Relaxed structures from a DFT study of Au on Si's site next to Ga on Si's site in Si (Fd-3m)

They can include metastable forms, forms that only their symmetry keeps from distorting, and reference structures, such as a clean host or a free molecule. Many lattices were held, and may come from another functional. Learned potentials proposed many of the starting structures, and made any amorphous part.

A supercell with the defect (1 Au, 1 Ga and 214 Si atoms, charge -2), relaxed in r2SCAN:
216
Lattice="16.3327 0 0 0 0 16.3327 0 -16.3327 0" pbc="T T T"
Si 0.681 -15.653 0.675
Si 11.579 -15.655 0.664
Si 6.144 -15.648 0.69
Si 3.405 -12.925 0.682
Si 8.853 -12.93 0.675
Si 14.294 -12.94 0.664
Si 0.681 -10.206 0.681
Si 6.125 -10.207 0.681
Si 11.571 -10.212 0.674
Si 3.4 -7.481 0.688
Si 8.847 -7.485 0.681
Si 14.29 -7.503 0.686
Si 0.68 -4.765 0.681
Si 6.12 -4.761 0.687
Si 11.568 -4.765 0.68
Si 3.403 -2.041 0.682
Si 8.844 -2.04 0.683
Si 14.293 -2.042 0.674
Si 4.768 -14.288 2.039
Si 10.216 -14.294 2.028
Si 15.654 -14.291 2.036
Si 2.046 -11.558 2.038
Si 7.489 -11.569 2.039
Si 12.936 -11.574 2.028
Si 4.764 -8.843 2.044
Si 10.21 -8.848 2.038
Si 15.652 -8.844 2.042
Si 7.484 -6.123 2.043
Si 12.93 -6.13 2.037
Si 10.201 -3.406 2.036
Si 15.652 -3.401 2.04
Si 2.041 -0.679 2.041
Si 7.484 -0.682 2.043
Si 12.932 -0.681 2.035
Si 2.04 -6.115 2.053
Si 4.757 -3.4 2.052
Si 14.291 -15.652 3.401
Si 3.404 -15.647 3.4
Si 8.837 -15.648 3.383
Si 0.68 -12.915 3.388
Si 6.124 -12.925 3.404
Si 11.572 -12.931 3.393
Si 3.399 -10.197 3.41
Si 8.846 -10.207 3.402
Si 14.29 -10.199 3.385
Si 0.675 -7.48 3.409
Si 6.12 -7.48 3.408
Si 11.566 -7.485 3.403
Si 8.84 -4.761 3.407
Si 14.286 -4.765 3.398
Si 3.388 -4.748 3.425
Si 0.676 -2.037 3.406
Si 6.121 -2.036 3.406
Si 11.555 -2.041 3.385
Si 2.04 -14.272 4.743
Si 15.649 -11.544 4.737
Si 12.912 -3.402 4.74
Si 10.181 -0.679 4.734
Si 7.488 -14.288 4.759
Si 12.928 -14.287 4.758
Si 4.762 -11.563 4.766
Si 10.21 -11.569 4.758
Si 2.039 -8.834 4.775
Si 7.483 -8.843 4.764
Si 12.93 -8.848 4.759
Si 4.755 -6.115 4.772
Si 10.203 -6.123 4.765
Si 15.648 -6.114 4.772
Si 2.026 -3.382 4.793
Si 7.476 -3.4 4.771
Si 4.761 -0.677 4.766
Si 15.65 -0.677 4.769
Si 11.531 -15.654 6.084
Si 0.681 -15.614 6.103
Si 6.128 -15.647 6.123
Si 3.402 -12.927 6.125
Si 8.845 -12.925 6.122
Si 14.296 -12.898 6.089
Si 0.68 -10.209 6.126
Si 6.117 -10.197 6.128
Si 11.567 -10.207 6.123
Si 3.386 -7.46 6.141
Si 8.839 -7.48 6.127
Si 14.286 -7.487 6.125
Si 11.566 -4.764 6.124
Si 6.102 -4.748 6.139
Si 3.382 -2 6.145
Si 8.846 -2.041 6.124
Si 14.25 -2.041 6.102
Si 0.641 -4.73 6.154
Si 15.626 -14.263 7.44
Si 12.887 -0.656 7.43
Si 4.785 -14.272 7.487
Si 10.207 -14.289 7.477
Si 2.033 -11.579 7.494
Si 7.489 -11.558 7.482
Si 12.931 -11.569 7.478
Si 4.752 -8.834 7.488
Si 10.202 -8.848 7.482
Si 15.652 -8.846 7.486
Si 2.023 -6.09 7.504
Si 7.474 -6.115 7.487
Si 12.915 -6.14 7.488
Si 4.734 -3.382 7.501
Si 10.213 -3.397 7.49
Si 15.571 -3.376 7.504
Si 7.486 -0.679 7.486
Si 2.039 -0.598 7.488
Si 14.3 -15.675 8.716
Si 8.852 -15.653 8.846
Si 3.425 -15.614 8.846
Si 0.679 -12.96 8.849
Si 6.14 -12.914 8.847
Si 11.578 -12.94 8.845
Si 3.401 -10.209 8.848
Si 8.846 -10.205 8.846
Si 14.293 -10.214 8.846
Si 11.556 -7.498 8.847
Si 8.846 -4.765 8.847
Si 14.255 -4.777 8.849
Ga 0.689 -2.02 8.84
Si 11.589 -2.042 8.844
Si 0.676 -7.481 8.852
Si 6.118 -7.48 8.852
Si 3.374 -4.731 8.886
Si 6.122 -2.037 8.851
Si 12.968 -14.333 10.148
Si 2.087 -14.263 10.234
Si 7.491 -14.291 10.206
Si 10.214 -11.572 10.198
Si 15.659 -11.584 10.201
Si 4.79 -11.544 10.211
Si 12.933 -8.85 10.206
Si 2.041 -8.846 10.208
Si 7.485 -8.844 10.207
Si 4.756 -6.115 10.212
Si 10.185 -6.149 10.211
Si 15.651 -6.115 10.209
Si 7.487 -3.401 10.208
Si 12.899 -3.441 10.234
Si 4.759 -0.677 10.21
Si 10.221 -0.685 10.2
Si 2.025 -3.377 10.289
Au 15.505 -0.536 10.351
Si 11.613 -15.674 11.549
Si 14.315 -12.981 11.545
Si 0.811 -15.677 11.558
Si 6.126 -15.652 11.569
Si 3.438 -12.898 11.564
Si 8.863 -12.94 11.566
Si 0.681 -10.214 11.567
Si 6.142 -10.199 11.57
Si 11.582 -10.225 11.565
Si 3.403 -7.488 11.574
Si 8.841 -7.503 11.57
Si 14.292 -7.485 11.568
Si 0.678 -4.777 11.605
Si 6.13 -4.766 11.574
Si 11.538 -4.796 11.563
Si 14.288 -2.145 11.572
Si 3.427 -2.041 11.61
Si 8.853 -2.042 11.567
Si 4.77 -14.287 12.932
Si 10.238 -14.312 12.908
Si 15.712 -14.334 12.89
Si 2.049 -11.57 12.929
Si 7.499 -11.574 12.924
Si 12.954 -11.602 12.906
Si 10.218 -8.859 12.924
Si 15.654 -8.85 12.927
Si 4.769 -8.848 12.93
Si 2.039 -6.14 12.945
Si 7.49 -6.13 12.931
Si 12.929 -6.126 12.931
Si 4.788 -3.402 12.948
Si 10.21 -3.408 12.93
Si 7.492 -0.681 12.928
Si 12.953 -0.737 12.907
Si 15.626 -3.441 12.961
Si 2.097 -0.656 12.972
Si 14.311 -15.675 14.247
Si 3.443 -15.654 14.329
Si 8.863 -15.655 14.281
Si 0.682 -12.942 14.28
Si 6.134 -12.931 14.289
Si 11.583 -12.943 14.277
Si 3.404 -10.207 14.293
Si 8.853 -10.212 14.289
Si 14.295 -10.225 14.278
Si 0.68 -7.498 14.304
Si 6.124 -7.485 14.294
Si 11.573 -7.493 14.287
Si 3.404 -4.764 14.294
Si 8.847 -4.765 14.292
Si 14.297 -4.796 14.322
Si 0.683 -2.042 14.27
Si 6.142 -2.041 14.306
Si 11.569 -2.041 14.291
Si 7.499 -14.294 15.644
Si 12.952 -14.312 15.622
Si 4.769 -11.569 15.65
Si 10.219 -11.577 15.641
Si 15.663 -11.573 15.645
Si 12.936 -8.859 15.642
Si 10.211 -6.129 15.649
Si 2.037 -3.397 15.647
Si 15.66 -0.685 15.639
Si 2.05 -14.289 15.653
Si 2.045 -8.848 15.658
Si 7.489 -8.848 15.65
Si 4.763 -6.123 15.657
Si 15.649 -6.149 15.675
Si 7.491 -3.406 15.66
Si 12.93 -3.408 15.65
Si 4.793 -0.679 15.678
Si 10.207 -0.689 15.653
